tetragonal Br5MnRb2 in P4/mmm, No. 123 | r²SCAN+U | formation energy: -1.48 eV per atom
Rb2K2BaAs2 in Pnma | r²SCAN+rVV10 | formation energy: -0.65 eV per atom
tetragonal HLiO in P4/nmm, No. 129 | r²SCAN+D4 | formation energy: -1.66 eV per atom; vs expt.: formation enthalpy = -487.2 kJ/mol (tetragonal, 298 K)
La2FeAlO6 in Cmmm | r²SCAN+U | formation energy: -3.23 eV per atom
tetragonal PW9 in P4/nmm, No. 129 | PBE | formation energy: -0.05 eV per atom
hexagonal RuSc6Te2 in P-62m, No. 189 | PBE | formation energy: -0.72 eV per atom
cubic F3PdTl in Fd-3m, No. 227 | r2SCAN | formation energy: -1.58 eV per atom
orthorhombic CoFO3Sr2 in Cmmm, No. 65 | r2SCAN | formation energy: -2.65 eV per atom
hexagonal AsLi3 in P6_3/mmc, No. 194 | PBE | formation energy: -0.72 eV per atom; vs expt.: formation enthalpy = -340 kJ/mol, or -0.881 eV/atom
tetragonal F3FeMnO in P-42_1m, No. 113 | r²SCAN+U | formation energy: -2.50 eV per atom
cubic MgTe in F-43m, No. 216 | PBE | formation energy: -0.88 eV per atom; vs expt.: MgTe (phase not stated): formation enthalpy = -209.3 kJ/mol (298.15 K)
cubic SiTaTc2 in Fm-3m, No. 225 | r2SCAN | formation energy: -0.54 eV per atom